DFT results

Au2NaClBr2 [P3m1], at 0.5 GPa
functional: PBE
relative change in volume ΔV/V_0: -1.785 %

hafnium diselenide (HfSe2) [P42/nmc, No. 137], at 1 gigapascals
functional: PBE
relative change in volume ΔV/V_0: -1.240 %

Lu4Ti3O12 [R-3, No. 148], at 16 gigapascals
functional: r2SCAN
relative change in volume ΔV/V_0: -7.955 %

AlVO4 [P-421m], at 4 GPa
functional: PBEsol
relative change in volume ΔV/V_0: -2.318 %